Computed values

We ran DFT-PBEsol on tetragonal VMnYSi₂ in I-4m2 (remark: doubtful) and found that its magnetic moment is 0.16 μB per atom.
When InNiF6 in R-3 is calculated with DFT-PBEsol, the density of states within about 0.4 eV of the Fermi level is 0.338 states/eV per atom, the spin polarisation near the Fermi level is 85.49 % and the largest spin moment on one atom is 0.795 μB.
When a neutral hydrogen interstitial defect in cubic BiGaZn in F-43m (periodic cell with 24 atoms) is calculated with DFT-r2SCAN, the largest shift of a host atom is 0.720 Å.
When Ti6CrMn3Ir2 in Amm2 is calculated with DFT-PBEsol, the volume is 13.5 Å³ per atom.
We ran DFT-r2SCAN on a mercury dopant on a copper site (4-fold site) in monoclinic InCu₃O₆ in C2/m (1 out of 9) and found that its density of states within about 0.4 eV of the Fermi level is 0.213 states/eV per atom and its spin polarisation near the Fermi level is -52.16 %.
We ran DFT-HSE06 on neutral cadmium on the zinc site (site 2 of 2) in trigonal Zn₅CdO₆ in P31m (pure-element reservoirs, 36-atom supercell) (remark: doubtful: it includes the strain energy of another functional's geometry) and found that its formation energy is 1.23 eV.
When the (100) surface of WTi3C4 in I4/mmm (4.3 Å film) is calculated with PET-OMat-S (machine-learned potential), the surface energy is 1.57 J/m².
We ran DFT-PBEsol on Ir3Rh3Al8 in Pm and found that its volume is 14.7 Å³ per atom.
We ran DFT-HSE06 on cubic SnAlNb₆ in Pm-3 and found that its calculated band gap is 0.00 eV.
When a (11-20) film of LaZrPd2Sb2 (about 9 Å thick (on the ordered crystal's own axes)) is calculated with DFT-r2SCAN, the work function is 3.67 eV.
We ran DFT-r2SCAN on a thin film exposing the (10-10) face of ZnTi₂N (approximately 13 Å thick, with Hf on the outermost Ti sites) and found that its density of states within about 0.2 eV of the Fermi level is 0.536 states/eV per atom.
When a neutral Y-on-Sb antisite in K2YSbS4 in P2/m (32-atom cell) is calculated with DFT-r2SCAN, the mean outward shift of the defect site's first shell of neighbours is -0.015 Å and the largest shift of a host atom is 0.023 Å.
When a chromium dopant on a copper site in delafossite CuLaO₂ (1 out of 8) is calculated with DFT-HSE06, the calculated widest gap near the Fermi level is 2.091 eV, the calculated gap between filled and empty levels is 2.091 eV and the net spin moment of the cell is 5 μB.
When a (010) film of Ru3Ga2Al (about 13 Å thick ({110} on the underlying cubic axes), with In for the outermost Ga) is calculated with BLYP, the density of states within about 0.2 eV of the Fermi level is 0.974 states/eV per atom.
We ran HSE03 on copper at a substitutional site in 2H-Ag (1 out of 36) and found that its density of states within about 0.4 eV of the Fermi level is 0.247 states/eV per atom.
When monoclinic CdBa₂B₂O₆ in C2/m is calculated with DFT-HSE06, the volume is 13.7 Å³ per atom.